First-principles data

HSE06 predicts that hexagonal CsNdO2 (cesium neodymium oxide) (space group P63/mmc) (remark: 4f levels left out) has a computed band gap of 4.2 eV. r²SCAN predicts that the (11-23) surface plane of hexagonal Nb2Fe3Co intermetallic (space group P63/mmc) has a surface energy of 2.8 J/m2. r²SCAN predicts that the (110) CsCl-type PdAl surface has a work function of 4.8 eV. MPB, on r2SCAN+rVV10 with the gap of HSE06 predicts that monoclinic BaGa2As2 (barium gallium arsenide) (space group P21/c) has a shortest wavelength at which a waveguide's dispersion is anomalous of 823 nm. r2SCAN+rVV10 gives Bi4(P2Se6)3 (space group P21/c) a shear modulus of 14 GPa and a Young's modulus of 35 GPa. PBEsol gives monoclinic Sc2NiGe (scandium nickel germanide) (space group P21/m) a formation energy of -0.7 eV/atom. r²SCAN predicts that orthorhombic TiVB2 (titanium vanadium boride) (space group Amm2) has a volume of 10 Å³/atom. r²SCAN gives rhombohedral Ti3Co4Ga intermetallic (space group R-3m) a formation energy of -0.5 eV/atom.